Calculated properties

## amorphous 1:1:2 indium-gallium-zinc oxide, Ga atom (bonded to 4 O; 3.45 Å from the defect) at an O vacancy holding two H (charge +2; as one H on metal and a hydroxyl; the missing O was bonded to 2 In and 2 Zn; nearest metals Zn at 1.8 Å, In at 2.1 Å, In at 2.4 Å, Zn at 3.0 Å and Ga at 3.4 Å)
LAK on r2SCAN geometries results
remark: such values missed their lab check; a learned potential made the glass
NQCC C_Q for Ga-71: 15.6 MHz

## cubic rhodium monosilicide (P2_13, cubic), isolated [100] nanowire with a diameter of 0.59 nm, made, 10 atoms per unit cell, composition Rh5Si5
PBEsol on rescaled r2SCAN geometries results
remark: this method missed its lab check on elements' work functions; partly reconstructed from the ideal cut
work function: 4.76 eV

## gaseous FeBr2, name: iron dibromide
ωB97X-D3(BJ) results
harmonic frequency 1 of 4 (lowest to highest): 65 cm-1
harmonic frequency 2 of 4 (lowest to highest): 65 cm-1
harmonic frequency 3 of 4 (lowest to highest): 218 cm-1
harmonic frequency 4 of 4 (lowest to highest): 409 cm-1

## amorphous 1:4:1 indium-gallium-zinc oxide, O atom (bonded to 1 In and 2 Ga; 2.75 Å from the defect) at an O vacancy (charge +2; the missing O was bonded to 1 In and 2 Ga; nearest metals Ga at 2.1 Å, Ga at 2.3 Å, Ga at 2.5 Å, In at 2.9 Å and Ga at 2.9 Å)
r²SCAN results
remark: not checked against measurements; a learned potential made the glass; without the cell's charged background, about 0.2 eV higher per unit of positive charge; with the core hole its sign may differ
O 1s BE shift (initial state only) vs. mean O BE of the defect-free film: 0.35 eV
initial-state chemical shift of the O 1s XPS binding energy from the same atom's defect-free value: 0.37 eV

## O vacancy near the o-Hf0.5Zr0.5O2(100)/a-Al2O3 interface, 0.7 Å into the amorphous Al2O3 from interface 1, total charge 0, reaction: the O vacancy + H2 → 2 H on its cations
RPBE results
remark: one path at one site in one model; may include a change elsewhere in the stack; not checked against measurements
E_FS relative to neutral site + H2(g): -0.54 eV

## interstitial C at the asymmetric 53° (12 -10 -2 3)/(-4 -6 10 13) grain boundary in hcp Ru, ML-potential energy ranking 10 of 123 (1 = lowest energy), solute loading 0.77 atoms per nm²
RPBE results
remark: not checked against measurements; it moved off that site as it relaxed
segregation energy E_seg, referenced to the lowest-energy site in bulk Ru (negative means segregation is favorable): -1.35 eV

## methylated amorphous SiO2 as a model for SiOCH, with 2.8 Si–CH3 nm⁻² and 1.4 OH nm⁻², reaction [C5H9O2]* + Ru(EtCp)2 → EtCp* + [C5H9O2]Ru(EtCp) (Ru(EtCp)2 = bis(ethylcyclopentadienyl)ruthenium) at a full inhibitor layer of pivalic acid (bound by tBuCOOH + OH* → C5H9O2* + H2O; 0.7 per nm²), simulation cell cross-section 1.45 nm²
optB88-vdW//r2SCAN+rVV10 results
remark: not checked against measurements; a higher saddle may lie on the way; from a constrained structure, not a true saddle; one patch of a glass that a learned potential made; the slab may have a lower form
transition-state energy relative to the separated reactants: 3.19 eV
transition-state energy relative to the adsorbed state: 4.18 eV

## an isolated pair of neutral Na and Sr atoms, lowest electronic state found, relative to the separate atoms
scalar-relativistic LDA results
remark: not checked against measurements
pair potential V(r) at r = 3 Å: -0.021 eV
pair potential V(r) at r = 3.25 Å: -0.235 eV
pair potential V(r) at r = 3.5 Å: -0.331 eV

## formation of [In(C4H3O4)(OH)(H2O)4]⁺ and H2O from [In(H2O)6]³⁺ and C4H2O4²⁻ in aqueous solution, ligand, in any protonation state: maleate
ωB97M-V/SMD//B3LYP-D4 with no outer waters results
remark: this method missed its lab check; the method's mean absolute error on like measurements is 8.1 log units
log10 of the association constant at 25 °C: 17.0
standard free energy of reaction (ΔG°_r, 25 °C): -97.1 kJ/mol

## reaction of Ti(CH3)Cl3 with Si2H6 to form Ti(SiH3)Cl3 and SiH3CH3 in the gas phase
r2SCAN-D4//ωB97X-D3(BJ) results
remark: not checked against measurements; a lower saddle may exist
activation enthalpy at 298 K relative to the separated reactants on the singlet surface: 135.2 kJ/mol

## ZnInGaO4 (R3m), Ce on Zn's site
DD-RSH-CAM results
shortest Ce–O bond length, q = +2: 2.08 Å
off-center distance of the Ce dopant, charge state +2: 0.05 Å
shortest Ce–O bond length, q = +1: 2.20 Å
off-center distance of the Ce dopant, charge state +1: 0.08 Å

## p(2×2) asymmetric-dimer reconstruction of clean Si(100), C atom (bonded to H, O and 2 C) of intact adsorbed AlMe2(OiPr), adsorbed at a surface density of 0.85 × 10¹⁴ per cm²
r2SCAN ΔSCF on r2SCAN+rVV10 geometries results
remark: its lab check passed, but had no case like this; at best metastable, as a reacted form is lower; less sure, as electrons probably drifted into a level that the hole pulls down
C 1s core ionization energy (relative to the vacuum level of the surface with no adsorbate, calibrated using one experimental peak): 291.83 eV

## gas-phase AsH3⁺ formation via e⁻ + BH3(AsH3) → BH3 + AsH3⁺ + 2e⁻
PBE0-D3(BJ)//ωB97X-D3(BJ) results
remark: not checked against measurements
0 K thermochemical threshold energy: 10.52 eV

## reactant complex for gas-phase oxidative addition of SiH4 to MoCl4 to give MoH(SiH3)Cl4, total spin 1
PW6B95-D3(BJ)//ωB97X-D3(BJ) results
remark: not checked against measurements
enthalpy relative to the separated reactants at 298 K: -9.5 kJ/mol

## polar orthorhombic (Pca21) Hf0.5Zr0.5O2 with Sc on 3.12% of the cation sites and P on 3.12% of the cation sites, stress-free, one quasi-random Hf15Zr15ScPO64 cell, single domain, axis 1 the long one and 3 along the polarization as counted from fluorite
GGA-PBEsol results
remark: not checked against measurements
piezoelectric stress coefficient e33: -1.27 C/m2
piezoelectric stress coefficient e31: -1.66 C/m2
piezoelectric stress coefficient e32: -1.57 C/m2
piezoelectric stress coefficient e15: -0.20 C/m2
piezoelectric stress coefficient e24: 0.69 C/m2

## antipolar orthorhombic (Pbca) HfO2, clamped to the polar phase's (001) plane at -3% biaxial strain, in its own lowest orientation
DFT-LDA results
remark: not checked against measurements
film energy relative to the polar orthorhombic phase (Pca2_1) film: -98.2 meV per formula unit

## OH-terminated amorphous Al2O3 (7.2 OH nm⁻²), reaction O-[C2H6ClSi]* + MoCl5 → O-MoCl4* + [C2H6ClSi]Cl at a full inhibitor layer of dichlorodimethylsilane (bound by SiMe2Cl2 + H* → SiC2H6Cl* + HCl; 3.6 per nm²), less one molecule per cell,, simulation cell cross-section 1.11 nm²
HSE06-D3(BJ)//r2SCAN+rVV10 results
remark: not checked against measurements; one patch of a glass that a learned potential made; the separated products may be too high; the slab has a lower form
reaction energy between isolated reactants and isolated products: -0.75 eV

## amorphous In-Ga mixed oxide with a molar In-to-Ga ratio of 2:1, O atom (bonded to 3 In and 1 Ga; to 2 In and 1 Ga without the defect; 2.80 Å from the defect) at an O vacancy holding two H (charge 0; as two H on metals; the missing O was bonded to 3 In and 1 Ga; nearest metals Ga at 1.9 Å, In at 2.2 Å, In at 2.3 Å, In at 2.5 Å and In at 3.4 Å)
r²SCAN results
remark: not checked against measurements; a learned potential made the glass; with the core hole its sign may differ
O 1s BE shift (initial state only) vs. mean O BE of the defect-free film: 0.69 eV
initial-state chemical shift of the O 1s XPS binding energy from the same atom's defect-free value: 0.02 eV

## sinoite (disilicon dinitride oxide), Zn diffusing interstitially, path: the lowest for long-range travel along one line, charge 0
HSE results
remark: not checked against measurements
diffusion barrier: 0.48 eV
volume of migration, defined as +∂E_m/∂p: 1.1 Å^3
∂E_m/∂ε_biax in the (001) plane, tensile strain positive: -58 meV/%
strain sensitivity of the diffusion (migration) barrier, ∂E_m/∂ε, uniaxial stress along [100], tension positive: -1 meV/%

## SiHCH3* dissociation to CH3* + SiH* over the Ru/Si-terminated CsCl-type RuSi(110) slab
optB88-vdW//rev-vdW-DF2 results
remark: the same calculation in rev-vdW-DF2 missed its lab check
forward activation barrier from the adsorbed reactant: 1.01 eV

## hcp Ti (10-12)[1-210] symmetric tilt grain boundary containing Cd, segregation site: most open Ti, boundary area per solute atom = 0.81 nm²
r²SCAN results
remark: this method missed its lab check; the host has moments that may be an artifact
solute segregation energy, referenced to a substitutional site in bulk Ti (negative values favour segregation): -0.10 eV

## clean β-Si3N4(0001) slab, Si atom (bonded to 4 H) of intact adsorbed SiH4, adsorbed at a surface density of 0.67 × 10¹⁴ per cm²
r2SCAN+rVV10 results
remark: the surface is metastable, as it has a lower form; at best metastable, as a reacted form is lower
Si-H bond length (min): 1.46 Å
distance from Si to its farthest bonded H neighbor: 1.58 Å
Δz above the uppermost heavy atom of the adsorbate-free surface: 1.8 Å

## Al(CH3)3 on F-precovered Mo(110) (7.1 F/nm²), cell cross-section 1.12 nm^2
rev-vdW-DF2 results
remark: the layer rearranges into a higher form than its reference, and a lower one may exist
ΔΦ (after minus before adsorption): -0.84 eV
highest harmonic vibrational frequency of the adsorbate: 3021 cm-1

## gas-phase reaction Ga(OAc) → Ga + OAc
a collision-limit estimate on ωB97M(2)//PBE0-D3(BJ) results
remark: not checked against measurements
log10 k_∞ (s⁻¹), upper bound, 200 °C: -34.4
log10 k_∞ (s⁻¹), upper bound, 300 °C: -25.5
log10 k_∞ (s⁻¹), upper bound, 400 °C: -19.3